Simulation summary

compound	space group	system	functional	remark	result
(101)-oriented alpha-cristobalite SiO2 with 4.9 Q3 Si-OH surface sites per nm²	-	band of the rock of CH3 bonded to N (mixed with the antisymmetric deformation of CH3 bonded to N; the highest in wavenumber of 3 such; 2 modes per cell) at the reacting site after the step O-H* + HfCp(NMe2)3 → O-Hf(C5H5)(NMe2)2* + HNMe2, cell covering 1.6 square nanometres	rev-vdW-DF2	not checked against measurements; the product may have lower forms	IR intensity per cell with the field normal to the surface 3.0 km/mol
an adlayer of NH on Si/Ti-terminated Ti5Si3(0001)	-	1.44 nm² cell	optB88-vdW//rev-vdW-DF2	not checked against measurements; the surface itself rearranges; its magnetic state may differ from rev-vdW-DF2's; the program warned about an electronic state	mean energy of formation per adsorbate from NH3(g) and H2(g) at 12.5 per nm² -0.72 eV; mean energy of formation per adsorbate from NH3(g) and H2(g) at 14.6 per nm² -0.65 eV
InGaZnO4	P2/m	Os on Ga's site, Ga and Zn ordered in rows, charge +3, spin 1, about Cs symmetry, nucleus: Ga with 4 O at 1.83 to 1.93 Å, 3.28 Å from the atom with the most spin	PBEsol on HSE06 geometries	the isotropic part lacks core polarization	⁶⁹Ga isotropic hyperfine coupling 29.4 MHz; ⁶⁹Ga anisotropic hyperfine parameter b (A∥ = a + 2b) 1.70 MHz
gaseous CrCp2	-	-	PBE0-D3(BJ)	a ground state's spin is unsure	dipole moment 0.00 D; HOMO level -4.32 eV; calculated HOMO-LUMO energy gap 3.59 eV; ZPE 440.5 kJ/mol; absolute entropy at 298 K (standard state) 405 J/(mol K); ω of the strongest IR band (harmonic) 786 cm⁻¹